Formula, Space group, Theory, Result
tetragonal Pd5Au4Zn, P4/mmm, r2SCAN meta-GGA, n(Pd 4d) per atom summed over filled states 9.5; centre of gravity of the occupied Pd 4d states with respect to the Fermi energy -2.25 eV; n(Au 5d) per atom summed over filled states 9.7; centre of gravity of the occupied Au 5d states with respect to the Fermi energy -3.93 eV; n(Zn 3d) per atom summed over filled states 10; centre of gravity of the occupied Zn 3d states with respect to the Fermi energy -7.18 eV
cubic BaPdZn3, Pm-3m, r2SCAN meta-GGA, Pd–Zn nearest-neighbor distance 2.45 Å; Ba–Zn nearest-neighbor distance 3.46 Å
triclinic C18H16O4, P-1, r2SCAN+rVV10, electron effective mass m* 5.90 m_0
orthorhombic Mg3Se2S, Immm, r2SCAN meta-GGA, electron effective mass m* 0.33 m_0
Sc6SnP2Se3, C2/m, r2SCAN meta-GGA, calculated bandgap 0.00 eV
Li3Pb2US6, C2/m, r2SCAN shifted to the HSE06 gap, refractive index at 589 nm for light polarized nearly perpendicular to the ab plane 2.67; 589 nm refractive index along an indicatrix axis inclined at 8° to a 2.89; refractive index n_b at 589 nm 2.94
orthorhombic CaAuSn, Imm2, r2SCAN meta-GGA, heat of formation -0.80 eV/atom
trigonal Ba3Gd2IrO9, P-3m1, r2SCAN meta-GGA, heat of formation -2.74 eV/atom
monoclinic La2AgTe4, P21/m, r2SCAN+rVV10, centre of gravity of the occupied Te 5s states with respect to the Fermi energy -11.58 eV; n(Te 5p) per atom summed over filled states 4.5; centre of gravity of the occupied Te 5p states with respect to the Fermi energy -3.12 eV
rhombohedral Ta2W4Mo, R-3m, r2SCAN meta-GGA, Fermi-level DOS projected onto Ta 5d orbitals (per eV per Ta atom) 0.29; Fermi-level DOS projected onto W 5d orbitals (per eV per W atom) 0.29; Fermi-level DOS projected onto Mo 4d orbitals (per eV per Mo atom) 0.27
La2Pd6GaSi, Pmmn, r2SCAN meta-GGA, bare conduction-electron plasma energy E_p 3.16 eV; minimum unscreened plasma energy over polarizations 2.85 eV; lowest bulk plasmon energy 10.27 eV; LSPR quality factor −ε′/ε″ (λ = 633 nm) 0.25; solar energy absorption of an opaque layer 42 %; luminous transmittance of a 10 nm thick film 30 %
orthorhombic Pd3PtGa, Pnma, r2SCAN meta-GGA, volume 14.8 Å³ per atom